Simulation summary

When Cs2PdBr2Cl2 (Cmmm, No. 65) is calculated with r2SCAN+rVV10 shifted to the HSE06 gap, the refractive index n (λ → ∞) is 1.74, the electronic dielectric constant is 3.03, the index of refraction n for 589 nm light is 1.79, the long-wavelength Δn is 0.217, the double refraction for 589 nm light is 0.267 and the Abbe's number is 21.